Computed values

crystal  space group  method  formation energy [eV/atom]
Y3ScS4  Cmmm, no. 65  r2SCAN meta-GGA  -2.2